Calculated properties

At the SevenNet-l3i5 (machine-learned potential) level, a neutral silicon self-interstitial in monoclinic Sc2FeSiSn (space group No. 12) (30 atoms per supercell, pure elements as reference) shows a formation energy of 0.78 eV.

According to DFT-r2SCAN, the (100) tetragonal Cs2NiH4 surface (space group No. 139) (slab thickness = 12.2 Å) has an E_vac − E_CBM of 1.53 eV.

According to DFT-HSE06, hexagonal GdPd2Ga3 (space group No. 191) has a density of states within about 0.4 eV of the Fermi energy of 0.322 states/eV per atom, a spin polarisation in the vicinity of the Fermi level of -3.73 %, a Hill shear modulus of 63.70 GPa, a VRH-averaged elastic modulus E of 161.9 GPa, an elastic modulus C11 of 191.8 GPa and an elastic modulus C12 of 66.54 GPa.

At the r2SCAN+D3(BJ)-ATM level, tetragonal Ba3In2O4S2 (space group No. 139) shows an average electron effective mass of 0.24 mₑ.

At the DFT-HSE06 level, the (10-11) surface of W7Co6 (space group R-3m) (4.1 Å film) shows an E_vac − EF of 4.46 eV.

According to N12, tetragonal TiCo5Al4 (space group No. 123) has a density of states within about 0.4 eV of the Fermi energy of 0.641 states/eV per atom and a largest local spin magnetic moment μ_spin of 0.000 μB.

At the vdW-DF3-opt2 level, the (100) monoclinic V2PtNi8 surface (space group No. 12) (slab thickness = 12.4 Å) (remark: doubtful: it includes the strain energy of another functional's geometry) shows a specific surface energy of 3.11 J m-2.

At the DFT-r2SCAN level, S substituting for P in In3P2O8 (space group I-43d) (1 in 8) shows a substitution energy of 6.04 eV.

According to PBEsol+DMFT, a substitutional manganese impurity at the nickel site in cubic MgNi2 (space group No. 227) (sublattice concentration 1/16) has a largest screened d-shell local moment in the paramagnetic phase of 3.022 μB and a maximum equal-time d-shell moment of 3.279 μB.

At the DFT-r2SCAN level, Ga substituting for V in InVO4 (space group Cmcm) (1 in 6) (remark: doubtful) shows a theoretical widest band gap in the vicinity of the Fermi level of 2.194 eV.

At the DFT-r2SCAN level, monoclinic Ga8Si3GeO4 (space group No. 5) shows a theoretical band gap of 0.00 eV.

According to HSE12, a substitutional copper impurity at the cadmium site in triclinic CdGe2O5 (space group No. 2) (sublattice concentration 1/4) has a theoretical widest band gap in the vicinity of the Fermi level of 4.283 eV, a theoretical occupied-unoccupied gap of 4.283 eV, a net spin magnetization integrated over the cell of 1 μB and a largest local spin magnetic moment μ_spin of 0.813 μB.

At the DFT-PBEsol level, the (100) tetragonal V7Si surface (space group No. 139) (slab thickness = 10.5 Å) shows a density of states within about 0.2 eV of the Fermi energy of 1.307 states/eV per atom.

According to DFT-r2SCAN, a neutral Br vacancy in Rb2NaRhBr6 (space group P-3m1) (30-atom cell, from the pure elements) has a formation energy of 2.06 eV.

According to MACE-MPA-0 (machine-learned potential), tetragonal Cs4RhO4 (space group No. 87) (remark: not the ground state) has a frequency of the lowest Γ-point optical mode (negative values denote imaginary frequencies) of -29.36 cm-1.

According to HSEsol, the (11-20) hexagonal CoNi3 surface (space group No. 187) (slab thickness = 7.4 Å) (remark: doubtful: the cells may be in different spin or electronic states, so their differences needn't come from the stated change) has a density of states within about 0.2 eV of the Fermi energy of 0.243 states/eV per atom, a spin polarisation in the vicinity of the Fermi level of -5.03 % and a largest local spin magnetic moment μ_spin of 2.272 μB.

According to DFT-PBEsol, a neutral platinum antisite on the cobalt site in tetragonal Co2Pt (space group No. 139) (simulation box of 27 atoms) has a density of states within about 0.4 eV of the Fermi energy of 1.019 states/eV per atom, a spin polarisation in the vicinity of the Fermi level of -47.10 %, a net spin magnetization integrated over the cell of 33 μB and a largest local spin magnetic moment μ_spin of 1.831 μB.

At the DFT-HSE06 level, a neutral nitrogen interstitial in triclinic SrMg11Ni (space group No. 2) (26 atoms per supercell, pure elements as reference) (remark: doubtful: it includes the strain energy of another functional's geometry) shows a formation energy of -0.88 eV.

At the r2SCAN+rVV10 level, a neutral Ni vacancy in Na2NiVF7 (space group Imma) (44-atom cell, from the pure elements) (remark: not the ground state; doubtful: it includes the strain energy of another functional's geometry) shows a formation energy of 2.25 eV.

At the DFT-r2SCAN level, a neutral Ru-on-Ta antisite in Ta2W2Ru (space group I4/mmm) (25-atom cell) shows a density of states within about 0.4 eV of the Fermi energy of 0.616 states/eV per atom.

According to DFT-PBEsol, V2NiSi2 (space group C2/m) has a Debye characteristic temperature from elastic data of 543.5 K.

At the DFT-PBEsol level, the (001) surface of TiTa2Nb6 (space group C2/m) (15.1 Å film) shows an E_vac − EF of 3.97 eV.

According to DFT-HSE06, a neutral bromine vacancy (site 3 of 3) in triclinic Li2TlMnBr6 (space group No. 2) (simulation box of 30 atoms) has a theoretical widest band gap in the vicinity of the Fermi level of 2.330 eV, a theoretical occupied-unoccupied gap of 0.411 eV, a net spin magnetization integrated over the cell of 13 μB and a largest local spin magnetic moment μ_spin of 4.613 μB.

According to DFT (LDA), hexagonal Sc2SbBi (space group No. 194) has a density of states within about 0.4 eV of the Fermi energy of 0.291 states/eV per atom.

According to DFT (LDA), tetragonal MgRhCu2 (space group No. 123) has a density of states within about 0.4 eV of the Fermi energy of 0.519 states/eV per atom.

According to DFT (LDA), hexagonal Ti2V2AlN3 (space group No. 194) (remark: doubtful: it includes the strain energy of another functional's geometry) has a heat of formation of -1.62 eV atom⁻¹.

According to r2SCAN+D4, a neutral selenium vacancy (next to 2 Be) in monoclinic MgBeSe2 (space group No. 8) (48 atoms per supercell, pure elements as reference) (remark: doubtful: it includes the strain energy of another functional's geometry) has a formation energy of 4.50 eV.

At the DFT-PBEsol level, a neutral Ni vacancy (site 2 of 3) in CoNi3Al2 (space group P4mm) (24-atom cell) shows a spin polarisation in the vicinity of the Fermi level of -24.72 % and a largest local spin magnetic moment μ_spin of 0.856 μB.

At the DFT-r2SCAN level, a neutral tungsten vacancy in orthorhombic UWB4 (space group No. 65) (24 atoms per supercell, pure elements as reference) (remark: doubtful: it includes the strain energy of another functional's geometry) shows a formation energy of 2.18 eV.

According to DFT-PBEsol, tetragonal MgCuAgGeO4 (space group No. 82) has a heat of formation of -1.35 eV atom⁻¹.

According to rVV10, a substitutional tantalum impurity at the niobium site in 3R-NbSe2 (doped with 14.3% tantalum) (remark: doubtful: the cells may differ in a second way, such as a distortion that only some of them made, so their differences needn't come from the stated change) has a density of states within about 0.4 eV of the Fermi energy of 0.739 states/eV per atom.

At the DFT-HSE06 level, the (10-10) rhombohedral IrNi surface (space group No. 166) (slab thickness = 5.3 Å) (remark: doubtful: it includes the strain energy of another functional's geometry) shows a specific surface energy of 1.89 J m-2.